Calculated properties

SrPd2SnSi (P4/nmm)
functional: r²SCAN
V_zz at the Sr nucleus: 2.05 ×10²¹ V/m²
EFG asymmetry parameter η at the Sr site: 0.00
magnitude of e²qQ/h at the Sr site: 15.1 MHz
highest Sr NQR frequency: 2.51 MHz
V_zz at the Sn nucleus: -15.7 ×10²¹ V/m²
EFG asymmetry parameter η at the Sn site: 0.00

lithium thallium thorium selenide LiTlThSe₃ (Cmcm, #63)
functional: r2SCAN+rVV10
energy offset between the first and second valence bands: 0.03 eV